{"formula": "corundum (Al2O3)", "case": "C–Ca complex (C_{O}–Ca_{Al}), in its lowest form at each charge", "xc": "DD-r²SCAN", "remark": "the supercell may bias an open shell's anisotropy; not checked against measurements", "lowest principal value of the elastic dipole (positive if it expands the crystal) (charge -1, Fermi level at the valence band top) [eV]": 19.3, "middle principal value of the elastic dipole (positive if it expands the crystal) (charge -1, Fermi level at the valence band top) [eV]": 32.2, "highest principal value of the elastic dipole (positive if it expands the crystal) (charge -1, Fermi level at the valence band top) [eV]": 41.1}